Simulation summary

crystal  space group  case  theory  remark  result
pristine Pd(111)  -  N atom (in F2N; bonded to 2 F, and to Pd of the surface) of reacted NF3 (split into F2N (on Pd) and F (on Pd)), adsorbate coverage of 0.95 per nm²  r2SCAN ΔSCF on r2SCAN+rVV10 geometries  its lab check passed, but had no case like this; other products may be lower  N 1s BE (vs. E_F, one-point calibration to experiment) 400.70 eV
AbbA BccB-stacked GaSe-type In2SSe bilayer, upper layer S-In-In-Se and lower layer Se-In-In-S from the bottom  -  anion positions in capital letters, lowest atomic plane first  optB86b-vdW  not checked against measurements  potential step (top vacuum minus bottom vacuum) 27.4 mV; interlayer shear mode (SM) frequency for rigid layers 15.3 cm^-1; layer-breathing phonon frequency with the layers treated as rigid 25.1 cm^-1; V_top − V_bottom (mean electrostatic potential at each layer's atoms) 26.7 mV
amorphous In-Zn oxide (In:Zn = 1:1)  -  O atom (bonded to 3 In and 1 Zn; 3.00 Å from the defect) at an O vacancy with one H 3.4 Å away (charge -1; as H on metal; the missing O was bonded to 3 In and 1 Zn; the metals nearest to the vacant site are Zn at 1.6 Å, In at 1.9 Å, In at 1.9 Å, In at 2.8 Å and In at 3.4 Å)  DFT-r2SCAN  not checked against measurements; a learned potential made the glass; it may ionize in a larger cell; metals trap two of the electrons, and in HSE06 such forms are almost never as stable as charge +1; without the cell's charged background, about 0.2 eV higher per unit of positive charge; with the core hole its sign may differ  initial-state chemical shift of the O 1s binding energy from its mean in the defect-free film 0.39 eV; initial-state O 1s core-level binding energy shift relative to the same atom in the defect-free structure 0.14 eV
HfH(NH)Cl(ads) → HfHCl(ads) + NH(ads) on mixed-terminated (Hf/N) HfN(100)  -  -  harmonic transition-state theory on r2SCAN+rVV10//rev-vdW-DF2  the same calculation in rev-vdW-DF2 missed its lab check on barriers  log10 of the forward rate coefficient in s⁻¹ at 200 °C -12.7; log10 of the forward rate coefficient in s⁻¹ at 300 °C -8.2; log10 of the forward rate coefficient in s⁻¹ at 400 °C -5.0; base-10 logarithm of the per-site reverse rate constant in s⁻¹ at 300 °C and unit coverages 7.4
amorphous In-Ga-Zn oxide (In:Ga:Zn = 2:1:3)  -  O atom (neighbours Ga at 1.85 Å (which has 4 O), Zn at 2.06 Å (3 O), In at 2.12 Å (5 O), Zn at 2.16 Å (4 O); 2.47 Å from the defect) at an O vacancy (charge 0; the missing O was bonded to 1 Ga and 2 Zn; nearest metals Ga at 1.4 Å, Zn at 1.5 Å, Zn at 2.1 Å, Zn at 3.1 Å and In at 3.5 Å)  LAK on r2SCAN geometries  such values missed their lab check; a learned potential made the glass  ¹⁷O quadrupole coupling C_Q (eQV_zz/h) 3.45 MHz; quadrupolar asymmetry 0.49
transition state of the gas-phase reaction MoCp2 + Si(OH)(CH3)(OSiH3)2 → MoH(OSi(CH3)(OSiH3)2)Cp2  -  triplet path; second reactant: a molecular model of a silanol beside a methyl; surface modeled: a low-k organosilicate  ωB97X-D3(BJ)  -  imag. freq. (abs. value) 738 cm^-1; sum of Hirshfeld atomic charges Σq over the fragment from reactant 1 0.55 e; integrated spin density on the atoms of reactant 1 1.86
hydroxylated α-cristobalite SiO2(101) with 4.9 single silanols per nm²  -  reaction O-WCl3(OH)* + H2O → O-WCl2(OH)2* + HCl (co-reactant's ligand exchange; following O-H* + WCl5 → O-WCl4* + HCl and then O-WCl4* + H2O → O-WCl3(OH)* + HCl; the grafted W is bonded to one O and one OH of the surface), 1.63 nm² supercell  r2SCAN+rVV10  -  zero-point correction to E_a from the adsorbed state -0.10 eV; zero-point vibrational energy (ZPVE) correction to the TS energy, relative to the separated reactants 0.01 eV; ZPE correction to the adsorption energy of the unreacted adsorbed state 0.10 eV; change in zero-point energy from the separated reactants to the separated products -0.06 eV
amorphous In-Ga-Zn oxide (In:Ga:Zn = 2:3:1)  -  12 Zn atoms, defect-free, quenched sample 8  DFT-r2SCAN  such values missed their lab check; a learned potential made the glass  average absolute nuclear quadrupole coupling constant C_Q of ⁶⁷Zn across all sites 21.3 MHz; ⁶⁷Zn QCC C_Q (mean magnitude over the 10 atoms with oxygen coordination number 4) 24.0 MHz
amorphous Al2O3 surface at a coverage of 7.2 OH per nm²  -  C atom (bonded to 3 H and O; C-O 1.44 Å) of intact adsorbed SiPh(OMe)3, adsorbate coverage of 0.45 per nm²  HSE06 ΔSCF on r2SCAN+rVV10 geometries  not checked against measurements; one small patch, and a learned potential made the glass; the surface is metastable, as it has a lower form  core-level C 1s binding-energy shift (relative to C bonded to 3 H and O in gaseous SiPh(OMe)3, 1.42 Å from its heavy neighbour) -0.17 eV
amorphous Si3N4 with F and NH surface densities of 4.3 and 4.3 nm⁻², respectively  -  etch step (*N)2(*NH)SiF + HF(g) → (*N)(*NH)SiF2 + *NH (HF breaking the Si-N back bond (to *N)), 1.16 nm² slab cell, reaction at the Si with starting bonds of 1.59 Å to F and 1.69, 1.80 and 1.84 Å to N, of which the 1.80 Å one is cleaved  HSE06-D3(BJ)//r2SCAN+rVV10  not checked against measurements; one patch of a glass that a learned potential made; one site of one small amorphous model; the surface is metastable, as it has a lower form  E_ads = E(surface + reactant) − E(surface) − E(reactant) -0.47 eV; reaction energy E_rxn of product formation at the best site located, referenced to infinitely separated reactants -2.17 eV
reaction N2* → 2 N* on Mo/Si-terminated tetragonal MoSi2(110)  -  -  harmonic transition-state theory on r2SCAN+rVV10//rev-vdW-DF2  the same calculation in rev-vdW-DF2 missed its lab check on barriers  log10 of the forward rate coefficient in s⁻¹ at 200 °C -0.4; log10 of the forward rate coefficient in s⁻¹ at 300 °C 1.7; log10 of the forward rate coefficient in s⁻¹ at 400 °C 3.2; base-10 logarithm of the per-site reverse rate constant in s⁻¹ at 300 °C and unit coverages -16.4; log10 of the reaction probability per gas-surface collision at 300 °C -5.1
V_Si near the fully strained Si0.5Ge0.5/Si(001) heterointerface  -  4.8 Å into the Si from interface 1, at a site bonded to 4 Si, Fermi level at the VBM of Si0.5Ge0.5, against Si  DFT-HSE06  one site in one model; not checked against measurements  defect formation energy E_f for q = +1 4.56 eV; defect formation energy E_f for q = 0 4.22 eV; defect formation energy E_f for q = -1 4.45 eV; defect formation energy E_f for q = -2 4.77 eV
protonolysis reaction GeH4(g) + CH3CH(CH3)OH(g) → GeH3OCH(CH3)2(g) + H2(g)  -  -  transition-state theory with Eckart tunneling on PW6B95-D3(BJ)//ωB97X-D3(BJ)  the same calculation in ωB97M-V missed its lab check on rates  log10(k_∞/cm³ molecule⁻¹ s⁻¹) at 100 °C -37.8; log10(k_∞/cm³ molecule⁻¹ s⁻¹) at 200 °C -32.8; log10(k_∞/cm³ molecule⁻¹ s⁻¹) at 300 °C -29.4; log10(k_∞/cm³ molecule⁻¹ s⁻¹) at 400 °C -27.0
pristine Ta(110)  -  ordered monolayer of the amine C18H39N (R-NH2 → RNH2*, R = octadecyl), molecular coverage 5.21 nm⁻², 2 per periodic cell  BEEF-vdW on rev-vdW-DF2 geometries  not checked against measurements  per-molecule reaction energy ΔE_r (from the uncoated surface and gaseous reactant, ΔE_r < 0 favorable) -1.84 eV; bare-surface work function Φ_0 5.01 eV
amorphous indium zinc oxide with an atomic In:Zn ratio of 2:1  -  In atom (bonded to 6 O; 3.92 Å from the defect) at an O vacancy holding one H (charge +1; as H on metal; the missing O was bonded to 3 In and 1 Zn; nearest metals In at 2.1 Å, Zn at 2.4 Å, In at 2.6 Å, In at 2.7 Å and In at 3.0 Å)  DFT-r2SCAN  such values missed their lab check, which had only other elements; a learned potential made the glass; includes a lasting rearrangement of the glass  C_Q(¹¹⁵In) -152 MHz; quadrupolar asymmetry 0.66
monoclinic HfO2  -  F-S pair (F_i–S_O), charge 0, spin 1/2, on the O site with 3 Hf at a mean 2.08 Å, about C1 symmetry, nucleus: O with 3 Hf at 2.06 to 2.12 Å, 2.48 Å from the atom with the most spin  DFT-HSE06  this charge is never the stable one  ¹⁷O A-tensor eigenvalue of smallest magnitude -14.6 MHz; principal component of A(¹⁷O) with the second-largest magnitude -15.0 MHz; largest-magnitude principal value of the ¹⁷O hyperfine tensor -65.9 MHz; core spin-polarisation contribution to A_iso(¹⁷O) 14.2 MHz
polar orthorhombic (Pca21) HfO2 with Ca on 6.25% of the cation sites and Ta on 12.5% of the cation sites  -  stress-free, one quasi-random Hf26Ta4Ca2O64 cell  DFT-HSE06  -  mean static relative permittivity at constant strain 23.6; static dielectric tensor component ε_11 at fixed strain, with 1 along the long axis a 19.8; strain-clamped static dielectric constant ε_bb 27.3; static dielectric constant parallel to the polarization axis c at constant strain 23.9
rutile GeO2  P42/mnm  N on O's site next to interstitial H, charge 0, Cs symmetry, local vibrational mode: the 2nd highest of 3, a bend or wag of H across its bond to N  DFT-r2SCAN  -  vibrational frequency in the harmonic approximation 1352 cm^-1; wavenumber ν̃ in the harmonic approximation for ²H on the defect's H site 991 cm^-1; harmonic wavenumber after ¹⁴N → ¹⁵N isotopic substitution at the defect N atom 1350 cm^-1
hexagonal BN  -  H-O pair (H_i–O_N), Cs-symmetric defect with net charge 0, using measured cell parameters  DFT-r2SCAN  -  hydrogen–boron bond distance in the defect center 1.190 Å; mean O–B distance (defect O to 2 B neighbours) 1.437 Å; total magnetic moment (spin contribution) 0 μ_B
amorphous indium gallium oxide with an atomic In:Ga ratio of 1:5  -  Ga atom (bonded to 5 O at 1.86 to 2.21 Å), defect-free, melt-quenched sample 6  HSE06 on r2SCAN geometries  such values missed their lab check; a learned potential made the glass; the sign means little, as η is near 1  ⁷¹Ga C_Q -21.0 MHz
SiH4(ads) → SiH3(ads) + H(ads) over Cl-precovered (8.2 per nm²) Ru/Si-terminated RuSi(110) of the CsCl type  -  supercell area of 0.97 nm²  harmonic transition-state theory on RPBE//rev-vdW-DF2  the surface itself rearranges; the layer rearranges into a lower form than its reference; the layer has a lower arrangement that the search missed; the layer rearranges into a higher form than its reference, and a lower one may exist; the search may have missed a lower arrangement of the layer  base-10 logarithm of the per-site reverse rate constant in s⁻¹ at 300 °C and unit coverages 10.7
amorphous mixed oxide of indium, gallium and zinc in the atomic proportions 10:1:1  -  Ga atom (bonded to 5 O at 1.91 to 2.02 Å), defect-free, melt-quenched sample 6  DFT-r2SCAN  such values missed their lab check; a learned potential made the glass; the sign means little, as η is near 1  ⁷¹Ga C_Q 18.8 MHz; quadrupolar asymmetry 0.91
hexagonal MoTe2  -  interstitial W (W_i), under the most favourable growth conditions for the dopant, Δμ_W = 0 eV relative to the elemental phase  r2SCAN+rVV10 with HSE06 band edges  a lower state may be missing; the defect may not keep this charge in a larger cell; not checked against measurements  formation energy at the VBM for charge state -2 5.63 eV
amorphous In-Ga-Zn oxide (In:Ga:Zn = 2:1:2)  -  O atom (bonded to 3 In and 1 Zn; 2.52 Å from the defect) at interstitial H (charge -1; as H on metal; nearest metals In at 1.8 Å, In at 2.2 Å, Ga at 2.7 Å, Zn at 2.8 Å and Ga at 2.9 Å)  HSE06 on r2SCAN geometries  such values missed their lab check; a learned potential made the glass; usually not the lowest form at this charge; the sign means little, as η is near 1  ¹⁷O quadrupole coupling C_Q (eQV_zz/h) 1.74 MHz
the aqueous cleavage of the Ge-O bond of Ge(OH)3-OGe(OH)3 (a cluster model of GeO2) by water  -  2 further explicit waters, in pure water, associative path  r2SCAN-D4/SMD//B3LYP-D4  this method missed its lab check; in ωB97M-V/SMD it lies below a neighboring minimum, so is no barrier from that side  free energy at 25 °C of the second activated complex (2 hydrogen transfers) relative to the sum of the individual reactant free energies 33.0 kJ/mol; Gibbs free energy of the third transition state (Ge–O cleavage with 2 H transfers) relative to the separated reactants at 25 °C 37.2 kJ/mol
a-InGaZnO4 model prepared by cooling at 3 K/ps  -  O atom (bonded to 2 Ga and 1 Zn; 3.31 Å from the defect) at interstitial H (charge +1; as a hydroxyl; nearest metals In at 2.6 Å, In at 2.6 Å, In at 2.6 Å, Zn at 2.7 Å and Zn at 3.0 Å)  DFT-r2SCAN  not checked against measurements; a learned potential made the glass; without the cell's charged background, about 0.2 eV higher per unit of positive charge; with the core hole its sign may differ  initial-state chemical shift of the O 1s binding energy from its mean in the defect-free film -0.02 eV; initial-state O 1s core-level binding energy shift relative to the same atom in the defect-free structure 0.09 eV
H2O* → OH* + H* step on Mo(110) with a PhCH3 precoverage of 1.1 nm⁻²  -  supercell area of 1.75 nm²  optB88-vdW//rev-vdW-DF2  the same calculation in rev-vdW-DF2 missed its lab check on clean surfaces' barriers; the clean surface's cell may differ in width  ΔE_a,app (covered − clean), with gas-phase reference states 0.06 eV
amorphous indium zinc oxide with an atomic In:Zn ratio of 1:2  -  O atom (bonded to 2 In and 2 Zn at 1.92 to 2.40 Å), defect-free, melt-quenched sample 7  DFT-r2SCAN  such values missed their lab check; a learned potential made the glass; the sign means little, as η is near 1  ¹⁷O quadrupole coupling C_Q (eQV_zz/h) 2.83 MHz; quadrupolar asymmetry 0.93
amorphous In-Ga oxide (In:Ga = 1:2)  -  O atom (bonded to 1 In and 2 Ga; 2.77 Å from the defect) at interstitial H (charge -1; as H on metal; nearest metals Ga at 1.6 Å, In at 1.9 Å, Ga at 2.9 Å, Ga at 3.3 Å and In at 3.6 Å)  DFT-r2SCAN  such values missed their lab check; a learned potential made the glass; usually not the lowest form at this charge  ¹⁷O quadrupole coupling C_Q (eQV_zz/h) 4.99 MHz; quadrupolar asymmetry 0.30
the reaction Co(acac)3* → Co(acac)2* + acac* on Al/Co-terminated CoAl(110)  -  acac: acetylacetonate  rev-vdW-DF2  this method puts whole depositions too far uphill; the program warned about an electronic state  reaction energy relative to isolated adsorbed species, without coadsorbate interactions -2.08 eV
monoclinic ZrO2  -  vacancy-Ca pair (V_O–Ca_Zr), charge -1, spin 1/2, on the O site with 3 Zr at a mean 2.09 Å, about C1 symmetry, nucleus: Zr with 6 O at 2.04 to 2.26 Å, with the most spin  DFT-HSE06  hardly checked against measurements for such a metal; much of the isotropic part may be the PAW potential's error; the isotropic part is numerically unsure by about 3 MHz; the orbital term is left out, and may be large; the isotropic part lacks core polarization  ⁹¹Zr isotropic hyperfine coupling constant -92.9 MHz
amorphous gallium zinc oxide with an atomic Ga:Zn ratio of 1:2  -  Ga atom (bonded to 4 O; 2.50 Å from the defect) at interstitial H (charge -1; as H on metal; nearest metals Zn at 1.6 Å, Zn at 1.7 Å, Ga at 2.5 Å, Zn at 2.9 Å and Zn at 2.9 Å)  HSE06 on r2SCAN geometries  such values missed their lab check; a learned potential made the glass; usually not the lowest form at this charge; includes a lasting rearrangement of the glass  ⁷¹Ga C_Q 12.2 MHz